Simulation summary

Compound  Symmetry  System  Method  Result
KAlBi  C2/m  -  r2SCAN meta-GGA  density 4.37 g/cm³; energy above competing phases 65 meV/atom; cohesive energy 2.54 eV/atom
CaGe₂Bi₂  P2₁/m  -  r2SCAN meta-GGA  density 7.00 g/cm³; energy above competing phases 50 meV/atom; cohesive energy 3.21 eV/atom; states at Fermi level 0.14 per eV per atom
NaBC2O6  C2  -  r2SCAN meta-GGA  density 2.19 g/cm³; energy above competing phases 12 meV/atom; cohesive energy 5.77 eV/atom
GeReSi₁₇N₃₀H₁₁  P1  -  r2SCAN meta-GGA  density 3.14 g/cm³; cohesive energy 5.22 eV/atom
ZrAsP  Pnma  -  r2SCAN+rVV10  density 6.06 g/cm³; cohesive energy 5.21 eV/atom; states at Fermi level 0.105 per eV per atom
NiGeO₃  Pna2₁  -  r2SCAN+U  density 5.72 g/cm³
Al₂C  R-3m  -  r2SCAN meta-GGA  density 2.76 g/cm³; energy above competing phases 143 meV/atom; cohesive energy 4.96 eV/atom; states at Fermi level 0.16 per eV per atom
CaY₂O₄  I-42d  -  r2SCAN meta-GGA  density 5.35 g/cm³; energy above competing phases 95 meV/atom; cohesive energy 6.69 eV/atom
TbTiTaN4  Pbca  -  r2SCAN meta-GGA  density 9.15 g/cm³; energy above competing phases -4 meV/atom
BiAl₃O₆  Cmc2₁  -  r2SCAN+rVV10  density 5.49 g/cm³; energy above competing phases 24 meV/atom; cohesive energy 5.94 eV/atom
Nb₂VS₄  Pmma  -  r2SCAN+rVV10  density 4.94 g/cm³; cohesive energy 5.68 eV/atom
Cu2PdGeO5  P21  -  r2SCAN meta-GGA  density 6.72 g/cm³; energy above competing phases 25 meV/atom; cohesive energy 4.40 eV/atom
Ti₃OsIr  I4mm  -  r2SCAN meta-GGA  density 11.65 g/cm³; energy above competing phases 11 meV/atom; cohesive energy 6.64 eV/atom; states at Fermi level 0.35 per eV per atom
CuCd2O3  P21/c  -  r2SCAN+U  density 7.82 g/cm³; energy above competing phases 88 meV/atom
Ca₂FeTcO₆  R-3  -  r2SCAN+U  density 4.80 g/cm³; states at Fermi level 0.383 per eV per atom
Nb₂O₄(SeO₃)  P2₁  non-spin-polarized  r2SCAN+rVV10  density 4.62 g/cm³; cohesive energy 5.87 eV/atom
Ba₂TaO₅  P-1  -  r2SCAN meta-GGA  density 7.20 g/cm³; energy above competing phases 38 meV/atom; cohesive energy 6.30 eV/atom
HfTa₂N₄H₂  R-3m  -  DFT (PBEsol)  density 11.48 g/cm³; energy above competing phases 23 meV/atom
TlGaSn₇  P-43m  -  r2SCAN+rVV10  density 6.25 g/cm³; energy above competing phases 105 meV/atom; cohesive energy 3.19 eV/atom; states at Fermi level 0.08 per eV per atom
IrAg  R-3m  -  r2SCAN meta-GGA  density 16.05 g/cm³; energy above competing phases 196 meV/atom; cohesive energy 4.80 eV/atom; states at Fermi level 0.79 per eV per atom
Ba2RuO6  P-3m1  -  r2SCAN meta-GGA  density 6.19 g/cm³; energy above competing phases 81 meV/atom; cohesive energy 4.90 eV/atom
TaAs  P63/mmc  -  r2SCAN meta-GGA  density 12.25 g/cm³; energy above competing phases 38 meV/atom; cohesive energy 6.01 eV/atom; states at Fermi level 0.22 per eV per atom
Hf₃O  R-3c  -  DFT (PBEsol)  density 13.66 g/cm³; energy above competing phases -10 meV/atom; states at Fermi level 0.28 per eV per atom
Fe₂BP  P2₁  -  r2SCAN meta-GGA  density 6.71 g/cm³; energy above competing phases 322 meV/atom; cohesive energy 4.76 eV/atom; states at Fermi level 0.37 per eV per atom